Cu at the Σ3 (112)[1$\bar{1}$0] symmetric tilt grain boundary (coherent twin) in bcc Mo, dopant on Mo site, 8.22 dopant atoms/nm²; PBEsol + Landauer transport (remark: the same calculation in r2SCAN missed its lab check on pure metals' clean boundaries; may not be converged); excess specific resistance relative to the clean boundary 0.193 fΩ m²; resistance-area product 0.842 fΩ m²; average probability of electron reflection 51.1 %; ballistic Landauer conductance per unit area 0.6070 ×10¹⁵ S/m²
C occupying an interstitial site at the CsCl-type NiAl Σ5 (210)/[001] symmetric tilt grain boundary, solute concentration per unit boundary area: 2.73 nm⁻²; PBEsol + Landauer transport (remark: the same calculation in r2SCAN missed its lab check on pure metals' clean boundaries; may not be converged); excess specific resistance relative to the clean boundary -0.019 fΩ m²; resistance-area product 0.764 fΩ m²; average probability of electron reflection 43.9 %; ballistic Landauer conductance per unit area 0.5742 ×10¹⁵ S/m²
C at the (20-21)[1-210] symmetric tilt grain boundary in hcp Ru, interstitial, 4.18 solute atoms per nm²; PBEsol + Landauer transport (remark: the same calculation in r2SCAN missed its lab check on pure metals' clean boundaries; may not be converged); excess specific resistance relative to the clean boundary 0.046 fΩ m²; resistance-area product 0.518 fΩ m²; average probability of electron reflection 43.7 %; ballistic Landauer conductance per unit area 0.8425 ×10¹⁵ S/m²
chlorine incorporated on the aluminum sublattice at the Σ5 (310) symmetric tilt grain boundary about [001] in CsCl-type RuAl, solute concentration per unit boundary area: 1.18 nm⁻²; PBEsol + Landauer transport (remark: the same calculation in r2SCAN missed its lab check on pure metals' clean boundaries); excess specific resistance relative to the clean boundary 0.050 fΩ m²; resistance-area product 2.28 fΩ m²; average probability of electron reflection 74.9 %; ballistic Landauer conductance per unit area 0.3283 ×10¹⁵ S/m²
Zn segregated at the fcc Cu Σ5 (310)[001] symmetric tilt GB, dopant on Cu site, 1.24 dopant atoms/nm²; r2SCAN + Landauer transport (remark: this method missed its lab check on pure metals' clean boundaries; may not be converged); excess specific resistance relative to the clean boundary -0.017 fΩ m²; resistance-area product 0.136 fΩ m²; average probability of electron reflection 13.5 %; ballistic Landauer conductance per unit area 0.9907 ×10¹⁵ S/m²
interstitial O at the asymmetric 52.2° grain boundary (3 -4 0)/(2 -11 10) (Σ75) in fcc Rh, site ranked 84 of 164 from the most stable by a learned potential, 0.92 solute atoms per nm²; PBEsol + Landauer transport (remark: the same calculation in r2SCAN missed its lab check on pure metals' clean boundaries); excess specific resistance relative to the clean boundary 0.035 fΩ m²; resistance-area product 0.459 fΩ m²; electron reflection coefficient R (mean), (3 $\bar{4}$ 0) side incidence 51.8 %; electron reflection coefficient R (mean), (2 $\bar{1}$1 10) side incidence 51.2 %; ballistic Landauer conductance per unit area 1.122 ×10¹⁵ S/m²
S segregated at the fcc Ir Σ5 (210)[001] symmetric tilt GB, dopant on Ir site, 1.21 dopant atoms/nm²; PBEsol + spin-orbit coupling + Landauer transport (remark: the same calculation in r2SCAN missed its lab check on pure metals' clean boundaries; may not be converged); excess specific resistance relative to the clean boundary 0.088 fΩ m²; resistance-area product 0.584 fΩ m²; average probability of electron reflection 53.3 %; ballistic Landauer conductance per unit area 0.9128 ×10¹⁵ S/m²